Gd4BiAuO4 in Cmmm by r2SCAN -> density 9.30 g/cm³, cohesive energy 6.15 eV/atom
CsMgBi in P4/nmm by r2SCAN -> density 5.26 g/cm³, cohesive energy 2.19 eV/atom
Na2RuP in P4/nmm by r2SCAN -> density 3.32 g/cm³, cohesive energy 3.44 eV/atom, states at Fermi level 0.315 per eV per atom
Ba3As2S8 in P-3m1 by r2SCAN+rVV10 -> density 3.95 g/cm³, energy above competing phases 16 meV/atom, cohesive energy 4.19 eV/atom
Cr3WO8 in Immm by r2SCAN+U -> density 6.36 g/cm³, states at Fermi level 0.118 per eV per atom
ScVNiB6 in Pmma by r2SCAN -> density 4.83 g/cm³, energy above competing phases 5 meV/atom, cohesive energy 6.27 eV/atom, states at Fermi level 0.19 per eV per atom
nepheline (NaAlSiO4) by r2SCAN -> density 2.68 g/cm³, energy above competing phases 6 meV/atom, cohesive energy 5.93 eV/atom [lab value: density 2.6 g/cm³ (nepheline, printed as specific gravity)]
sodium selenide in P-62m by r2SCAN+rVV10 -> density 2.97 g/cm³, energy above competing phases 28 meV/atom, cohesive energy 2.88 eV/atom [lab value: Na2Se (Fm-3m): density 2.62 g/cm³ (298 K), cohesive energy 2.72 eV per atom (heats of formation)]
Fe4F13 in R-3m by r2SCAN+U -> density 3.38 g/cm³, energy above competing phases 30 meV/atom
inverse trirutile Mn2TeO6 in P42/mnm by r2SCAN+U -> density 5.61 g/cm³ [lab value: density 5.72 g/cm³ (trirutile, powder, X-ray density)]
BeB5P3 in P-43m by PBE -> density 2.86 g/cm³, energy above competing phases 359 meV/atom, cohesive energy 5.03 eV/atom
SrLaFe2O6 in P321 by r2SCAN+U -> density 6.11 g/cm³, energy above competing phases 6 meV/atom, states at Fermi level 0.10 per eV per atom